EuAuCd (No. 62)
functional: PBE+U
total magnetic moment per atom: 2.4 Bohr magnetons per atom

Co5Cu (No. 187), (0001) plane strained biaxially by +3%
functional: DFT (LDA)
total magnetic moment per atom: 1.3 Bohr magnetons per atom

L10 iron palladium (No. 123), under 2.5 GPa pressure
functional: DFT-r2SCAN
total magnetic moment per atom: 1.7 Bohr magnetons per atom
lab value: FePd (disordered fcc, Fm-3m) at ambient pressure: saturation moment per atom 1.5 μB (298 K, atomically disordered)

Ba2ZrFeO6 (No. 225), under 6 GPa pressure
functional: DFT-PBE
remark: doubtful
total magnetic moment per atom: 0.2 Bohr magnetons per atom

TiVO4 (P21/c), -0.8% uniaxial strain along [100]
functional: DFT (LDA)
total magnetic moment per atom: 0.2 Bohr magnetons per atom

Fe2Mo (No. 194), (10-10) plane strained biaxially by +3%
functional: DFT-PBEsol
remark: doubtful
total magnetic moment per atom: 0.4 Bohr magnetons per atom

MnFeAl2Sn2 (No. 115), (001) plane strained biaxially by -2.4%
functional: DFT-PBEsol
total magnetic moment per atom: 0.4 Bohr magnetons per atom

CaCoNiAs2 (I-4m2)
functional: DFT-r2SCAN
total magnetic moment per atom: 0.3 Bohr magnetons per atom

Fe2O3 (R-3c), +1.5% biaxial strain in the (10-10) plane
functional: DFT-r2SCAN
total magnetic moment per atom: 1.4 Bohr magnetons per atom
lab value: unstrained Fe2O3 (γ, spinel, Fd-3m): saturation moment per atom 0.46 μB

Fe2PtNi (Pmm2), -1.5% biaxial strain in the (010) plane
functional: DFT (LDA)
total magnetic moment per atom: 1.5 Bohr magnetons per atom

Sr3IrFeO6 (R-3c)
functional: PBE+U
total magnetic moment per atom: 0.0 Bohr magnetons per atom

Cu3Co3Ni4 (No. 99)
functional: DFT (LDA)
total magnetic moment per atom: 0.6 Bohr magnetons per atom

CuMnSb (No. 119), ε_[100] = -1.5%, uniaxial
functional: DFT-PBE
total magnetic moment per atom: 0.0 Bohr magnetons per atom

MgMnS2 (No. 8)
functional: DFT-PBE
remark: not the ground state
total magnetic moment per atom: 1.2 Bohr magnetons per atom

AgCuCoSn (F-43m)
functional: DFT (LDA)
total magnetic moment per atom: 0.0 Bohr magnetons per atom

MnCoNi2 (Pmmm), +1.5% uniaxial strain along [010], other dimensions held
functional: BLYP
total magnetic moment per atom: 1.5 Bohr magnetons per atom

La2FeAlO6 (No. 225)
functional: LAK
total magnetic moment per atom: 0.5 Bohr magnetons per atom

K2OsCl3Br3 (No. 42)
functional: DFT-r2SCAN
total magnetic moment per atom: 0.2 Bohr magnetons per atom

VFe2BP (No. 63)
functional: DFT-PBE
total magnetic moment per atom: 0.5 Bohr magnetons per atom

ilmenite-type MnNiO3
functional: DFT-r2SCAN
remark: not the ground state
total magnetic moment per atom: 1.0 Bohr magnetons per atom
lab value: saturation moment per atom 0.152 μB (0 K)

Mn2Pt2SnSb (R3m)
functional: DFT-PBEsol
total magnetic moment per atom: 1.2 Bohr magnetons per atom

LiMnNbO4 (No. 74)
functional: DFT (LDA)
remark: not the ground state
total magnetic moment per atom: 0.5 Bohr magnetons per atom

CrN (chromium mononitride) (No. 139), (001) plane strained biaxially by -1.2%
functional: PW91
total magnetic moment per atom: 0.0 Bohr magnetons per atom

TbLaTe6, sheet, +1.6% biaxial strain in its plane
functional: DFT-r2SCAN
total magnetic moment per atom: 0.7 Bohr magnetons per atom